Pd3Ag7 (P-1), silver-site cadmium (CdAg) (site 3 of 4), 1-in-21 replacement by HISS => density of states within about 0.4 eV of the Fermi energy 0.212 states/eV per atom
(010) MgZnTe2 surface (Pna21), d_slab = 8.9 Å by PBEsol+D3(BJ) => specific surface energy 0.55 J/m2